formula; system; functional; remark; result
bare (100)-oriented germanium surface with asymmetric dimers in a primitive (2×2) pattern; S atom (bonded to H and C, and to Ge of the surface) of intact adsorbed BuSH, coverage 0.78 per nm²; HSE06 ΔSCF on r2SCAN+rVV10 geometries; "not checked against measurements; less sure, as electrons probably drifted into a level that the hole pulls down"; core-level S 2p3/2 binding-energy shift (relative to S bonded to H and C in gaseous BuSH) -0.06 eV
α-cristobalite SiO2(101) with 2.4 OSiMe3 and 2.4 OH per nm²; S atom (bonded to C and Si of the surface) of reacted atomic S (turned into CH3S (with CH3 from the slab, on Si)), coverage 0.61 per nm²; HSE06 ΔSCF on r2SCAN+rVV10 geometries; "not checked against measurements; one of several forms of this termination; other products may be lower"; S 2p3/2 CLS relative to S coordinated to 2 H in an isolated H2S molecule -2.99 eV
hydroxylated wurtzite ZnO(10-10), with 3.0 terminal OH, 3.0 bridging OH and 3.0 H2O per nm²; "S atom (in C2H5S; bonded to C, and to Zn of the surface; accepting 2 H bonds from O) of reacted EtSH (split into C2H5S (on Zn) and H2O (with OH from the slab, with no bond to the surface)), coverage 0.75 per nm²"; r2SCAN ΔSCF on r2SCAN+rVV10 geometries; "not checked against measurements; other products may be lower"; "S 2p3/2 core-level shift (CLS) referenced to S bonded to H and C in gas-phase C2H5SH -2.98 eV; initial-state part of the S 2p3/2 shift (relative to S bonded to H and C in gaseous EtSH) -0.89 eV; final-state (screening) part of the S 2p3/2 shift (relative to S bonded to H and C in gaseous EtSH) -2.09 eV"
adsorbate-free Ru (0001) facet; S atom (bonded to C, and to Ru of the surface) of intact adsorbed COS, coverage 0.99 per nm²; RPBE ΔSCF on r2SCAN+rVV10 geometries; "not checked against measurements; at best metastable, as a reacted form is lower"; BE(S 2p3/2) + Φ(adsorbate-free surface) − BE(S 2p3/2, S bonded to C in COS gas) -2.17 eV
bare TiN(100); S atom (bonded to 2 O, and to Ti of the surface) of intact adsorbed SO2, coverage 0.86 per nm²; RPBE ΔSCF on r2SCAN+rVV10 geometries; not checked against measurements; XPS chemical shift of S 2p3/2 vs. S bonded to 2 O in SO2(g) (adsorbate-free surface work function added) -7.35 eV